NpUO5 (C2/c, no. 15) was studied in r2SCAN+U, where its U-projected spin moment magnitude from a calculation with spin-orbit coupling equals 0.72 μ_B and its Np-projected spin moment magnitude from a calculation with spin-orbit coupling equals 1.65 μ_B.
Within r2SCAN+U, W5Zn4CuBa10O30 (P-1, no. 2) is found to have a Cu-projected spin moment magnitude from a calculation with spin-orbit coupling of 0.74 μ_B and a net μ_spin (SOC) of 1.00 μB per formula unit.
Within r2SCAN+rVV10, RbLiNpSe3 (P21/m) is found to have a Np-projected spin moment magnitude from a calculation with spin-orbit coupling of 2.84 μ_B.
Within r²SCAN, Ca7Co4Sn13 (P4/m) is found to have a Co-projected spin moment magnitude from a calculation with spin-orbit coupling of 0.54 μ_B.
GaPtF6 (P-1, no. 2) was studied in r²SCAN, where its Pt-projected spin moment magnitude from a calculation with spin-orbit coupling equals 0.55 μ_B.
Within r²SCAN, Ir5Ni (Amm2, no. 38) is found to have a Ni-projected spin moment magnitude from a calculation with spin-orbit coupling of 0.69 μ_B.
Within r2SCAN+U, CoLiFr2F6 (C2/m, no. 12) is found to have a Co-projected spin moment magnitude from a calculation with spin-orbit coupling of 3.12 μ_B and a F-projected spin moment magnitude from a calculation with spin-orbit coupling of 0.10 μ_B.
ScNi2SbO6 (R3, no. 146) was studied in r2SCAN+U, where its Ni-projected spin moment magnitude from a calculation with spin-orbit coupling equals 1.68 μ_B.
Within r2SCAN+rVV10, U2NaCs3Se6 (C2/m, no. 12) is found to have a U-projected spin moment magnitude from a calculation with spin-orbit coupling of 1.90 μ_B and a net μ_spin (SOC) of 3.77 μB per formula unit.
PuCdSr2O6 (P2_1/c, no. 14) was studied in r²SCAN, where its Pu-projected spin moment magnitude from a calculation with spin-orbit coupling equals 0.02 μ_B.
TcHg2Cl8 (C2/m, no. 12) was studied in r2SCAN+rVV10, where its Tc-projected spin moment magnitude from a calculation with spin-orbit coupling equals 2.01 μ_B.
Within r²SCAN, Sc2Eu3Sb3O14 (Cm, no. 8) is found to have a Eu-projected spin moment magnitude from a calculation with spin-orbit coupling of 6.42 μ_B and a net μ_spin (SOC) of 19.90 μB per formula unit.
Within r²SCAN, iron platinum (FePt) (Pmma, no. 51) is found to have a Fe-projected spin moment magnitude from a calculation with spin-orbit coupling of 3.33 μ_B, a Pt-projected spin moment magnitude from a calculation with spin-orbit coupling of 0.43 μ_B and a net μ_spin (SOC) of 3.62 μB per formula unit.
Hf3NbMn4 (Pmmm) was studied in r²SCAN, where its Hf-projected spin moment magnitude from a calculation with spin-orbit coupling equals 0.31 μ_B, its Nb-projected spin moment magnitude from a calculation with spin-orbit coupling equals 1.04 μ_B and its net μ_spin (SOC) equals 6.04 μB per formula unit.
TaFeMg2O6 (P2_1/m, no. 11) was studied in r2SCAN+U, where its Fe-projected spin moment magnitude from a calculation with spin-orbit coupling equals 4.01 μ_B.
WI2Cl2 (Cmmm) was studied in r2SCAN+U+rVV10, where its W-projected spin moment magnitude from a calculation with spin-orbit coupling equals 1.24 μ_B and its net μ_spin (SOC) equals 1.96 μB per formula unit.